amorphous indium gallium zinc oxide with an atomic ratio of In:Ga:Zn = 1:2:1, Zn atom (bonded to 5 O; 3.34 Å from the defect) at interstitial H (charge -1; as a hydroxyl; nearest metals Ga at 2.5 Å, Ga at 2.6 Å, Ga at 2.9 Å, Ga at 3.0 Å and Zn at 3.2 Å) by r²SCAN (remark: not checked against measurements; a learned potential made the glass; metals trap two of the electrons, and in HSE06 such forms are almost never as stable as charge +1; without the cell's charged background, about 0.2 eV higher per unit of positive charge; with the core hole its sign may differ) -> initial-state Zn 1s core-level shift (CLS) from the mean Zn binding energy in the defect-free film -0.06 eV, Zn 1s binding energy shift without final-state effects, relative to the same atom in the absence of the defect 0.06 eV
OH⁻-mediated Si–Sn bond scission in the SiGeSn model cluster SiH2(OH)-SnH3 in water, 3 additional explicit water molecules, 1 M etchant, direct pathway without an adduct, not the lowest path found by ωB97M-V/C-PCM//B3LYP-D4 (remark: this method missed its lab check) -> largest free energy barrier at 25 °C measured from the reactants or any preceding minimum 51.8 kJ mol⁻¹